Simulation summary

(Zn, F) co-doped rutile TiO$_2$ with 1 Zn replacing Ti and 2 F replacing O in 16 formula units, lowest-energy configuration found, zero stress, space group C2/m, axes of the ideal rutile cell with a ≤ b; PBEsol on r²SCAN+rVV10 geometries (remark: this method missed its lab check); high-frequency dielectric constant along a: 6.77; ε$_∞$ along b: 6.77; cc component of the high-frequency dielectric tensor ε$_∞$: 8.14
Ruddlesden-Popper Sr$_4$Ti$_3$O$_{10}$ with 2 Sr replaced by Ca per 2 formula units, lowest arrangement found, stress-free, space group Pc, the ideal Ruddlesden-Popper cell's axes a ≤ b; PBEsol on r²SCAN+rVV10 geometries (remark: this method missed its lab check; the Ruddlesden-Popper cell can't hold tilts that may lower it); high-frequency dielectric constant along a: 5.69; ε$_∞$ along b: 5.69; cc component of the high-frequency dielectric tensor ε$_∞$: 5.50
rutile TiO$_2$ supercell (16 formula units) with 2 In and 1 W substituting for Ti atoms, lowest-energy config. found, stress = 0, SG P1, ideal rutile axes, a ≤ b; DFT (PBEsol) (remark: the same calculation in PBEsol on the r2SCAN+rVV10 structure missed its lab check; the rutile cell can't hold a distortion that may lower it); high-frequency dielectric constant along a: 6.57; ε$_∞$ along b: 6.58; cc component of the high-frequency dielectric tensor ε$_∞$: 7.71
perovskite cell of 8 BaZrO$_3$ units with 2 of its zirconium atoms replaced by hafnium, one quasi-random cell, stress-free, space group Cmcm, pseudocubic axes a ≤ b ≤ c; DFT (PBEsol) (remark: the same calculation in PBEsol on the r2SCAN+rVV10 structure missed its lab check; its symmetry isn't settled); high-frequency dielectric constant along a: 4.88; ε$_∞$ along b: 4.90; cc component of the high-frequency dielectric tensor ε$_∞$: 4.90
perovskite CaTiO3 with 1 Ce for Ti in 8 formula units, stress-free, space group P1, pseudocubic axes a ≤ b ≤ c; PBEsol on r²SCAN+rVV10 geometries (remark: this method missed its lab check); high-frequency dielectric constant along a: 5.82; ε$_∞$ along b: 5.77; cc component of the high-frequency dielectric tensor ε$_∞$: 5.73
rock-salt MgO with 4 Zn for Mg in 16 formula units, one quasi-random cell, stress-free, space group Fmm2, pseudocubic axes a ≤ b ≤ c; DFT (PBEsol) (remark: the same calculation in PBEsol on the r2SCAN+rVV10 structure missed its lab check); high-frequency dielectric constant along a: 3.60; ε$_∞$ along b: 3.60; cc component of the high-frequency dielectric tensor ε$_∞$: 3.64
rutile-structured TiO$_2$ with 1 lanthanum substituted for titanium and 1 interstitially incorporated lithium per 16 formula units, lowest-energy config. found, stress = 0, SG P1, ideal rutile axes, a ≤ b; DFT-LDA (remark: the same calculation in PBEsol on the r2SCAN+rVV10 structure missed its lab check; the rutile cell is partly reconstructed; the rutile cell can't hold a distortion that may lower it); high-frequency dielectric constant along a: 6.78; ε$_∞$ along b: 6.82; cc component of the high-frequency dielectric tensor ε$_∞$: 8.04
perovskite BaTiO$_3$ with 1 Ti replaced by In and 1 O by F in a supercell of 8 formula units, minimum-energy configuration among those sampled, fully optimized, P1 symmetry, a ≤ b ≤ c in pseudocubic notation; DFT-LDA (remark: the same calculation in PBEsol on the r2SCAN+rVV10 structure missed its lab check); high-frequency dielectric constant along a: 5.81; ε$_∞$ along b: 5.66; cc component of the high-frequency dielectric tensor ε$_∞$: 5.47
perovskite BaTiO$_3$ with 2 Ba replaced by Ca and 2 Ti by Hf in a supercell of 8 formula units, one quasirandom supercell, relaxed to zero stress, Cm, pseudocubic axes chosen so that a ≤ b ≤ c; DFT (PBEsol) (remark: the same calculation in PBEsol on the r2SCAN+rVV10 structure missed its lab check; its symmetry isn't settled); high-frequency dielectric constant along a: 5.52; ε$_∞$ along b: 5.52; cc component of the high-frequency dielectric tensor ε$_∞$: 5.12
perovskite BaZrO$_3$ with 1 Zr replaced by Ga and 1 O by F in a supercell of 8 formula units, minimum-energy configuration among those sampled, fully optimized, P1 symmetry, a ≤ b ≤ c in pseudocubic notation; DFT (PBEsol) (remark: the same calculation in PBEsol on the r2SCAN+rVV10 structure missed its lab check; its symmetry isn't settled); high-frequency dielectric constant along a: 4.83; ε$_∞$ along b: 4.83; cc component of the high-frequency dielectric tensor ε$_∞$: 4.78
a (001) superlattice of rock-salt MgO and ZnO, 2 and 2 cation planes in turn, stress-free, space group P4/nmm, pseudocubic axes a ≤ b; DFT-LDA (remark: the same calculation in PBEsol on the r2SCAN+rVV10 structure missed its lab check); high-frequency dielectric constant along a: 4.11; ε$_∞$ along b: 4.11; cc component of the high-frequency dielectric tensor ε$_∞$: 3.92
(100) TiO$_2$/GeO$_2$ SL (anatase), 2 and 2 cation planes in turn, stress-free, space group Pmna, the ideal anatase cell's axes; PBEsol on r²SCAN+rVV10 geometries (remark: this method missed its lab check); high-frequency dielectric constant along a: 5.27; ε$_∞$ along b: 5.40; cc component of the high-frequency dielectric tensor ε$_∞$: 5.24
anatase TiO2 with 1 Sb for Ti and 1 N for O in 16 formula units, lowest arrangement found, stress-free, space group Pm, the ideal anatase cell's axes a ≤ b; DFT (PBEsol) (remark: the same calculation in PBEsol on the r2SCAN+rVV10 structure missed its lab check); high-frequency dielectric constant along a: 6.61; ε$_∞$ along b: 6.77; cc component of the high-frequency dielectric tensor ε$_∞$: 6.27
PbTiO$_3$ in its perovskite form, P1 phase under (111) epitaxial strain of -2%, referred to pseudocubic axes a ≤ b ≤ c; DFT (PBEsol) (remark: the same calculation in PBEsol on the r2SCAN+rVV10 structure missed its lab check; functionals give different space groups); high-frequency dielectric constant along a: 7.70; ε$_∞$ along b: 7.50; cc component of the high-frequency dielectric tensor ε$_∞$: 7.43
rutile TiO$_2$ supercell (12 formula units) with 4 Zn and 8 Ta substituting for Ti atoms, lowest-energy configuration found, zero stress, space group P42/mnm, axes of the ideal rutile cell with a ≤ b; DFT (PBEsol) (remark: the same calculation in PBEsol on the r2SCAN+rVV10 structure missed its lab check); high-frequency dielectric constant along a: 5.52; ε$_∞$ along b: 5.52; cc component of the high-frequency dielectric tensor ε$_∞$: 5.90
perovskite SrTiO$_3$/SrHfO$_3$ (001) superlattice, 2/2 cation-layer sequence, fully relaxed, Pmc2₁ symmetry, pseudocubic axes ordered a ≤ b; DFT-LDA (remark: the same calculation in PBEsol on the r2SCAN+rVV10 structure missed its lab check); high-frequency dielectric constant along a: 5.03; ε$_∞$ along b: 5.03; cc component of the high-frequency dielectric tensor ε$_∞$: 5.14
rock-salt MgO with 2 Al for Mg and 2 N for O in 16 formula units, lowest arrangement found, stress-free, space group Fmmm, pseudocubic axes a ≤ b ≤ c; PBEsol on r²SCAN+rVV10 geometries (remark: this method missed its lab check); high-frequency dielectric constant along a: 3.42; ε$_∞$ along b: 3.42; cc component of the high-frequency dielectric tensor ε$_∞$: 3.38
Ruddlesden-Popper Sr$_4$Ti$_3$O$_{10}$ with 2 Ti replaced by Zr per 2 formula units, lowest-energy arrangement found, stress-free, space group P21/c, axes of the ideal Ruddlesden-Popper cell with a ≤ b; DFT-LDA (remark: the same calculation in PBEsol on the r2SCAN+rVV10 structure missed its lab check; the Ruddlesden-Popper cell can't hold tilts that may lower it); high-frequency dielectric constant along a: 5.23; ε$_∞$ along b: 5.23; cc component of the high-frequency dielectric tensor ε$_∞$: 5.12
Zn-doped rock-salt CaO (8 Zn replacing Ca in 16 formula units), SG P1, 1 SQS cell, unstressed, pc axes a ≤ b ≤ c; DFT (PBEsol) (remark: the same calculation in PBEsol on the r2SCAN+rVV10 structure missed its lab check); high-frequency dielectric constant along a: 4.51; ε$_∞$ along b: 4.43; cc component of the high-frequency dielectric tensor ε$_∞$: 4.39